| formula | symmetry | system | functional | remark | result |
|---|---|---|---|---|---|
| amorphous ternary oxide containing gallium and zinc in a mole ratio of 5 to 1 | - | Ga atom (with a share of the trapped electrons; neighbours O at 1.85, 1.89 and 1.94 Å; nearest metal Ga at 2.42 Å; 1.59 Å from the defect) at an O vacancy holding one H (charge -1; as H on metal; the missing O was bonded to 2 Ga and 1 Zn; nearest metals Ga at 1.6 Å, Ga at 1.6 Å, Zn at 2.3 Å, Ga at 2.9 Å and Ga at 3.1 Å) | HSE06 on r2SCAN geometries | such values missed their lab check; a learned potential made the glass; metals trap two of the electrons | quadrupole coupling C_Q of ⁷¹Ga 21.7 MHz; field-gradient asymmetry η 0.78 |
| quartz (SiO₂) | P3₂21, #154 | Ir at an interstitial site, charge 0, spin 1/2, about C1 symmetry, nucleus: O with 2 Si at 1.61 to 1.63 Å, 2.91 Å from the atom with the most spin | HSE06 hybrid DFT | - | principal ¹⁷O hyperfine value (smallest in size) -5.22 MHz; principal ¹⁷O hyperfine value (middle in size) -5.28 MHz; principal ¹⁷O hyperfine value (largest in size) -12.4 MHz; core-polarization part of the isotropic ¹⁷O hyperfine coupling 1.57 MHz |
| m-HfO₂(-111) bearing 2.3 nm⁻² terminal and 2.3 nm⁻² bridging OH, then dosed with 0.8 nm⁻² HCl | - | recoil ejection of H2O from the surface, one run with H₂O recoiling as a unit at an initial 1.709 eV along the outward normal, bound to the surface by 1 O–Hf bond, its O starting 0.59 Å below the uppermost atom, 1.31 nm² supercell at 0 K | r2SCAN molecular dynamics | may be off, as the trajectory didn't conserve energy well | largest displacement in the slab (as the H2O comes clear) 0.53 Å |
| elementary step CH₃N(C)CHCH(O)N(CH₂)CH₃* + * → CH₃N(C)CHCH(O)N(CH)CH₃* + H* on Co(0001) | - | - | RPBE//rev-vdW-DF2 | not checked against measurements | reaction energy (each species adsorbed separately) -0.14 eV |
| β-Si3N4 | P63/m | vanadium (V, which isn't a vacancy) on Si's site, charge 0, spin 1/2, about Cs symmetry | DD-PBE0 on HSE06 geometries | - | net spin on all the N atoms -0.01 electrons; net spin on all the Si atoms 0.04 electrons; net spin on all the V atoms 0.97 electrons |
| gaseous ZrCp(NMe2)3 | - | name: (cyclopentadienyl)tris(dimethylamido)zirconium | binary-encounter-Bethe (BEB) theory on G0W0 levels//ωB97X-D3(BJ) | not checked against measurements | peak total electron-impact ionization cross section 44.6 Å²; electron energy at the peak of the ionization cross section 72 eV |
| shorted FeCAP made of (001)-oriented Pca21 Hf₀.₅Zr₀.₅O₂ and V(110) electrodes | - | 8 cation planes thick, ordered alloy, bcc V strained to fit the film, abrupt single-domain model, polarization counted from cubic fluorite, polarized from bottom to top, with one O moved from the film's outermost layer into the electrode at the bottom interface, one per 79 Å², neutral cell | RPBE on r2SCAN+rVV10 geometries | the same calculation in r2SCAN+rVV10 missed its lab check | energy to move that O into the electrode 0.73 eV |
| the reaction CH3CCH* → CH2CCH* + H* on Co/Si-terminated CoSi2(110) | - | - | rev-vdW-DF2 | not checked against measurements | reaction energy (each species adsorbed separately) 0.55 eV |